[LAK + Boltzmann transport with a constant mean free path] Li2IrGa (F-43m), r2SCAN structure (remark: not checked against measurements): transverse orbital magnetoresistance Δρ/ρ (averaged over three axes, with field times mean free path at 100 T nm) = 0.55 %, transverse orbital magnetoresistance Δρ/ρ (averaged over three axes, with field times mean free path at 1000 T nm) = 20 %, longitudinal orbital magnetoresistance Δρ/ρ (averaged over three axes, with field times mean free path at 100 T nm) = 0.23 %, longitudinal orbital magnetoresistance Δρ/ρ (averaged over three axes, with field times mean free path at 1000 T nm) = 5.3 %
[HSE06 + Boltzmann transport with a constant mean free path] Zr5Pb3Te (P63/mcm), r2SCAN structure (remark: not checked against measurements): transverse orbital magnetoresistance Δρ/ρ (averaged over three axes, with field times mean free path at 100 T nm) = 4.1 %, transverse orbital magnetoresistance Δρ/ρ (averaged over three axes, with field times mean free path at 1000 T nm) = 140 %, longitudinal orbital magnetoresistance Δρ/ρ (averaged over three axes, with field times mean free path at 100 T nm) = 1.8 %, longitudinal orbital magnetoresistance Δρ/ρ (averaged over three axes, with field times mean free path at 1000 T nm) = 38 %
[HSE06 + Boltzmann transport with a constant mean free path] Hf3P2 (Pnma), r2SCAN structure, axes b < c < a (remark: not checked against measurements): transverse orbital magnetoresistance Δρ/ρ (averaged over three axes, with field times mean free path at 100 T nm) = 2.8 %, transverse orbital magnetoresistance Δρ/ρ (averaged over three axes, with field times mean free path at 1000 T nm) = 55 %, longitudinal orbital magnetoresistance Δρ/ρ (averaged over three axes, with field times mean free path at 100 T nm) = 1.0 %, longitudinal orbital magnetoresistance Δρ/ρ (averaged over three axes, with field times mean free path at 1000 T nm) = 17 %
[r²SCAN + Boltzmann transport with a constant mean free path] AlB2-type scandium diboride, r2SCAN structure (remark: not checked against measurements): transverse orbital magnetoresistance Δρ/ρ (averaged over three axes, with field times mean free path at 100 T nm) = 0.32 %, transverse orbital magnetoresistance Δρ/ρ (averaged over three axes, with field times mean free path at 1000 T nm) = 17 %, longitudinal orbital magnetoresistance Δρ/ρ (averaged over three axes, with field times mean free path at 100 T nm) = 0.10 %, longitudinal orbital magnetoresistance Δρ/ρ (averaged over three axes, with field times mean free path at 1000 T nm) = 6.4 %
[r²SCAN+SOC + Boltzmann transport with a constant mean free path] MgCo6Ge6 (P6/mmm), r2SCAN structure (remark: not checked against measurements): transverse orbital magnetoresistance Δρ/ρ (averaged over three axes, with field times mean free path at 100 T nm) = 2.0 %, transverse orbital magnetoresistance Δρ/ρ (averaged over three axes, with field times mean free path at 1000 T nm) = 34 %, longitudinal orbital magnetoresistance Δρ/ρ (averaged over three axes, with field times mean free path at 100 T nm) = 1.2 %, longitudinal orbital magnetoresistance Δρ/ρ (averaged over three axes, with field times mean free path at 1000 T nm) = 17 %
[HSE06 + Boltzmann transport with a constant mean free path] MgOs3B4 (Cmcm), r2SCAN structure, axes a < c < b (remark: not checked against measurements): transverse orbital magnetoresistance Δρ/ρ (averaged over three axes, with field times mean free path at 100 T nm) = 0.78 %, transverse orbital magnetoresistance Δρ/ρ (averaged over three axes, with field times mean free path at 1000 T nm) = 38 %, longitudinal orbital magnetoresistance Δρ/ρ (averaged over three axes, with field times mean free path at 100 T nm) = 0.26 %, longitudinal orbital magnetoresistance Δρ/ρ (averaged over three axes, with field times mean free path at 1000 T nm) = 8.3 %
[LAK + Boltzmann transport with a constant mean free path] YRu3B2 (P6/mmm), r2SCAN structure (remark: not checked against measurements): transverse orbital magnetoresistance Δρ/ρ (averaged over three axes, with field times mean free path at 100 T nm) = 1.6 %, transverse orbital magnetoresistance Δρ/ρ (averaged over three axes, with field times mean free path at 1000 T nm) = 38 %, longitudinal orbital magnetoresistance Δρ/ρ (averaged over three axes, with field times mean free path at 100 T nm) = 0.81 %, longitudinal orbital magnetoresistance Δρ/ρ (averaged over three axes, with field times mean free path at 1000 T nm) = 16 %
[HSE06 + Boltzmann transport with a constant mean free path] A15 Zr3Hg, r2SCAN structure (remark: not checked against measurements): transverse orbital magnetoresistance Δρ/ρ (averaged over three axes, with field times mean free path at 100 T nm) = 2.2 %, transverse orbital magnetoresistance Δρ/ρ (averaged over three axes, with field times mean free path at 1000 T nm) = 40 %, longitudinal orbital magnetoresistance Δρ/ρ (averaged over three axes, with field times mean free path at 100 T nm) = 1.5 %, longitudinal orbital magnetoresistance Δρ/ρ (averaged over three axes, with field times mean free path at 1000 T nm) = 20 %